Calculated properties

[rVV10] Hf2 S3 Se5 Sn2 (space group P3m1), As substituting for Se (site 3 of 5), substitution level 1/15: substitution energy = 1.9 eV
[LDA] In2Al6AsSb7 (space group P3m1), Ge substituting for In (next to 3 As and 1 Sb), 1 in 6 (remark: doubtful: it includes the strain energy of another functional's geometry): substitution energy = 1.1 eV